First-principles data

Compound, Case, Method, Remark, Energy barrier relative to the adsorbed reactants [eV], Saddle-point energy relative to the reactant asymptote [eV], Overall barrier Eb (biggest climb from any state to a downstream state in the energy diagram) [eV]
"(0001)-oriented SiO₂ in the α-quartz phase with an uncovered, siloxane-bridged surface", "reaction AlMe3 → AlMe2* + Me* (dissociative adsorption), periodic cell with a 1.44 nm² cross section", HSE06-D3(BJ)//r2SCAN+rVV10, r2SCAN+rVV10 missed its lab check on barriers; may be largely strain, 2.16, 1.54, 2.16